1. In2Al5As4P3 in R3m, at 1 GPa: HSE06 cell parameter a 4.016 Å, lattice constant c 69.08 Å, ρ 3.909 g/cm³, average nearest-neighbor distance ⟨d_NN⟩ 2.441 Å, shortest Al–X distance (X in the first shell) 2.363 Å, longest Al bond length in the first coordination shell 2.456 Å
2. Sn2Mn3S2 in R-3m, no. 166: GGA-PBEsol cell parameter a 5.330 Å, lattice constant c 13.49 Å, ρ 7.000 g/cm³, average nearest-neighbor distance ⟨d_NN⟩ 2.343 Å